Q: What does r²SCAN give for scandium impurity at the (11-21)[1-100] symmetric tilt boundary in hexagonal close-packed ruthenium (one impurity atom per 0.84 nm²) (remark: not checked against measurements; the host has moments that may be an artifact)?
A: The solute segregation energy at the as-cleaved fracture surface, no redistribution to more stable sites, relative to a substitutional site in bulk Ru (negative means attraction to the surface) is -1.67 eV.